Computed values

At the PBEsol level, Al5PSb4 (R3m) (remark: without LO-TO splitting) shows a highest optical phonon frequency at Γ of 414 cm^-1.
According to HSE06, ordered Ta0.5Nb0.5 (Fd-3m, No. 227) (remark: without LO-TO splitting) has a highest optical phonon frequency at Γ of 205 cm^-1.
According to HSE06, Hg2Cd2Mg2TeS5 (C2, No. 5) (+3% uniaxial strain along [010]) (remark: without LO-TO splitting) has a highest optical phonon frequency at Γ of 340 cm^-1.
According to PET-OMAD-S (machine-learned potential), Cd2ZnS2Te (Imm2) (remark: without LO-TO splitting) has a highest optical phonon frequency at Γ of 277 cm^-1.
According to PBEsol, Cu2InBSe4 (I-4) (remark: without LO-TO splitting) has a highest optical phonon frequency at Γ of 527 cm^-1.
According to r2SCAN, GaAl3As2Bi2 (P3m1, No. 156) (remark: without LO-TO splitting) has a highest optical phonon frequency at Γ of 350 cm^-1.
At the PBEsol level, SnLuSbO6 (P312, No. 149) (remark: without LO-TO splitting) shows a highest optical phonon frequency at Γ of 659 cm^-1.
According to HSE06, PtBaP2 (P2/m, No. 10) (remark: without LO-TO splitting) has a highest optical phonon frequency at Γ of 416 cm^-1.
At the r²SCAN+D3(BJ) level, PtSnTiS6 (R3, No. 146) (remark: without LO-TO splitting) shows a highest optical phonon frequency at Γ of 336 cm^-1.
At the MACE-MPA-0 (machine-learned potential) level, Zn2CaK2Te4 (C2/m, No. 12) (remark: without LO-TO splitting) shows a highest optical phonon frequency at Γ of 186 cm^-1.
At the r2SCAN level, AlSr2O3H (I4mm, No. 107) (remark: without LO-TO splitting) shows a highest optical phonon frequency at Γ of 949 cm^-1.
At the LDA level, MnYF6 (Fm-3m, No. 225) (remark: without LO-TO splitting) shows a highest optical phonon frequency at Γ of 651 cm^-1.
At the PET-OMat-S (machine-learned potential) level, CrB-type NbB (Cmcm, No. 63) (remark: without LO-TO splitting) shows a highest optical phonon frequency at Γ of 589 cm^-1.
At the HISS+SOC level, RuV (P4/mmm, No. 123) (remark: without LO-TO splitting) shows a highest optical phonon frequency at Γ of 118 cm^-1.
At the PET-MAD-S 1.6 (machine-learned potential) level, Al2Cu2PtIrZr2 (P-4m2, No. 115) (remark: without LO-TO splitting) shows a highest optical phonon frequency at Γ of 292 cm^-1.
According to r2SCAN, AlScCu2Se4 (I-42m, No. 121) (remark: without LO-TO splitting) has a highest optical phonon frequency at Γ of 352 cm^-1.